Compound & Space group & Case & Functional & Total spin population on the In atoms [electrons] & Total spin population on the Mg atoms [electrons] & Total spin population on the O atoms [electrons] & Total spin population on the Zr atoms [electrons] \\
\hline
bixbyite indium(III) oxide & Ia$\bar{3}$, #206 & magnesium–zirconium defect pair ($\mathrm{Mg_{In}}$–$\mathrm{Zr_{In}}$), S = 1/2 center of charge +1 and roughly C1 symmetry, on one In site coordinated by 6 O at 2.18 Å on average and another by 6 O at 2.19 Å on average & PBEsol on HSE06 geometries & -0.01 & 0.00 & 1.02 & 0.00 \\